We ran HSE06 + spin-orbit coupling on the junction between Cd$_{0.5}$Mg$_{0.5}$S$_{0.9375}$Se$_{0.0625}$ and ZnS$_{0.5}$Se$_{0.4375}$Te$_{0.0625}$, coherently strained to (001)-oriented GaAs and found that its conduction band step from Cd$_{0.5}$Mg$_{0.5}$S$_{0.9375}$Se$_{0.0625}$ to ZnS$_{0.5}$Se$_{0.4375}$Te$_{0.0625}$ is 0.313 eV, its valence band step from ZnS$_{0.5}$Se$_{0.4375}$Te$_{0.0625}$ to Cd$_{0.5}$Mg$_{0.5}$S$_{0.9375}$Se$_{0.0625}$ is -0.879 eV, its calculated E$_{g}$(Cd$_{0.5}$Mg$_{0.5}$S$_{0.9375}$Se$_{0.0625}$) is 3.009 eV and its calculated E$_{g}$(ZnS$_{0.5}$Se$_{0.4375}$Te$_{0.0625}$) is 2.443 eV.
We ran r2SCAN+rVV10 on a film of Fm$\bar{3}$m Pb(100) on R$\bar{3}$c IrF$_{3}$(10$\bar{1}$1) (remark: this method failed a lab check: work of separation) and found that its W$_{sep}$ is 2.07 J/m².